Simulation summary

Ce2Co3Si5 (Ibam, No. 72); r2SCAN; Si 3p electron count per atom (filled states): 2.7; normalized first moment of the occupied Si 3p projected density of states about EF: -3.66 eV
TaNi6Al (P63/mmc, No. 194); r2SCAN; unscreened free-carrier plasma energy ħω_p: 2.09 eV; unscreened plasma energy (minimum over polarisation directions): 2.03 eV; lowest-energy plasmon: 16.65 eV; fraction of incident sunlight absorbed by an opaque specimen: 39 %; T_lum (film thickness 10 nm): 13 %; spectral extent of optical hyperbolicity: 0.00 eV
LaCoRuB2 (I-4m2), 99Ru Mössbauer spectrum; r2SCAN; Ru Mössbauer isomer shift with respect to ruthenium metal: 0.07 mm/s; Mössbauer quadrupole coupling of ruthenium: 1.12 mm/s; Ru-site Vzz: 14.5 ×10²¹ V/m²; EFG asymmetry parameter η at the Ru site: 0.00
Pt2Cu5Au (I4/mmm, No. 139); r2SCAN; formation energy per atom: -0.12 eV/atom
Mg2WPd9 (P4/mmm, No. 123); r2SCAN (remark: metallic, and in good metals electrons carry most of the heat); bulk-to-shear modulus ratio: 2.47; P-wave velocity VP: 4.80 km s⁻¹; speed of sound (transverse waves): 2.46 km s⁻¹; vm: 2.76 km s⁻¹; θD: 332 K; minimum lattice thermal conductivity: 0.89 W/(m·K)
CsK2SrCl5 (Immm, No. 71); r2SCAN+rVV10; volume: 35.0 Å³ per atom
Ti5V8 (R-3m, No. 166); r2SCAN (remark: elastically unstable); mass per unit volume: 5.45 g/cm³
Sc2HfB6 (P6/mmm, No. 191); r2SCAN; elastic stiffness constant C11: 551 GPa; elastic stiffness constant C12: 50.0 GPa; elastic stiffness constant C13: 82.0 GPa; elastic stiffness constant C33: 421 GPa; elastic stiffness constant C44: 219 GPa
Cu3Ga3Te4Se2 (Cc, No. 9); r2SCAN+rVV10; energy offset between the first and second valence bands: 0.00 eV
K3Na3NiF8 (R-3m, No. 166); r2SCAN+U; energy separation between the spin-up and spin-down valence band maxima: 0.08 eV; width of the fully spin-polarized energy window above the CBM: 0.01 eV
Ti2NbMo2 (R-3m, No. 166); r2SCAN; intensity reflection coefficient at 450 nm: 54 %; intensity reflection coefficient at 550 nm: 56 %; intensity reflection coefficient at 633 nm: 58 %; intensity reflection coefficient at 650 nm: 59 %
Pb2TiO(SeO3)2ClF (P21, No. 4); r2SCAN; mean Pb Bader volume: 22.4 Å³; mean Ti Bader volume: 6.9 Å³; mean Se Bader volume: 15.0 Å³; mean Cl Bader volume: 30.0 Å³; mean O Bader volume: 14.0 Å³; mean F Bader volume: 15.6 Å³
Hf3Fe2Ru (P4/mmm, No. 123); r2SCAN; Hf 5d electron count per atom (filled states): 3.0; normalized first moment of the occupied Hf 5d projected density of states about EF: -2.48 eV; Fe 3d electron count per atom (filled states): 6.9; normalized first moment of the occupied Fe 3d projected density of states about EF: -1.56 eV; Ru 4d electron count per atom (filled states): 7.4; normalized first moment of the occupied Ru 4d projected density of states about EF: -2.70 eV
Tl3RhCl7 (Cm, No. 8); r2SCAN+rVV10; calculated Eg^SOC: 0.00 eV
LaFe2C2 (Fddd, No. 70); r2SCAN; normalized first moment of the occupied C 2p projected density of states about EF: -4.36 eV
Na2ThUSe4 (P2/m, No. 10); r2SCAN+rVV10; density of states at the Fermi level with spin-orbit coupling: 0.51 per eV per atom